DD-RSH-CAM with spin-orbit coupling predicts that Li<sub>7</sub>Mg<sub>2</sub>Ga<sub>7</sub>O<sub>16</sub> (lithium magnesium gallium oxide) [P2/m, #10] has a computed E<sub>g</sub> of 7.26 eV.